Computed values

Sr3BiO6 (R-3), Sb substituting for Bi, 1 in 4 by vdW-DF-C09 (remark: doubtful: it includes the strain energy of another functional's geometry) => substitution energy -2.39 eV